ordered NbAs$_{0.5}$P$_{0.5}$ (No. 44) was studied in PET-MAD-S 1.6 (machine-learned potential) (remark: without LO-TO splitting), where its ω$_{max}$(Γ) equals 346 cm⁻¹.
A neutral missing tellurium atom (site 3 of 5) in ordered AsSbSe$_{0.5}$Te$_{2.5}$ (No. 8) (30-atom cell, from the pure elements) was studied in DFT-LDA, where its E$_{form}$ equals 1.61 eV.
A neutral C vacancy in Zr3CN (R3c) (30-atom cell, from the pure elements) was studied in DFT (PBE) (remark: doubtful: it includes the strain energy of another functional's geometry), where its E$_{form}$ equals 1.69 eV.
Within rev-vdW-DF2, a (001) thin film of VPt$_2$ (about 13 Å thick, with Ni for the outermost Pt) is found to have a net magnetization of 0.08 μ_B/atom.
MoSi2C3 (P3m1) was studied in DFT (PBEsol), where its DOS near E$_F$ (about ±0.4 eV) equals 0.335 states/eV per atom.
the CoAgCu$_2$ (11-20) surface (No. 187) (7.8 Å film) was studied in r2SCAN meta-GGA, where its net magnetization equals 0.48 μ_B/atom.
A neutral missing zirconium atom (next to 1 C and 5 N) in Zr$_3$CN$_2$ (No. 139) (30-atom cell) was studied in r2SCAN meta-GGA, where its DOS near E$_F$ (about ±0.4 eV) equals 0.216 states/eV per atom.
Oxygen on the nitrogen site (next to 1 Hf and 5 Ti) in ordered Hf$_{0.25}$Ti$_{0.75}$N (No. 65) (25% O) was studied in MS2, where its DOS near E$_F$ (about ±0.4 eV) equals 0.367 states/eV per atom.